Simulation summary

orthorhombic Cu2Ni in No. 63 / BLYP / electronic density of states near the Fermi level (within about 0.2 eV) 0.500 states/eV per atom
Sn2ZrSe4Te2 in P-3m1 / r2SCAN+D3(BJ) / electronic density of states near the Fermi level (within about 0.2 eV) 0.169 states/eV per atom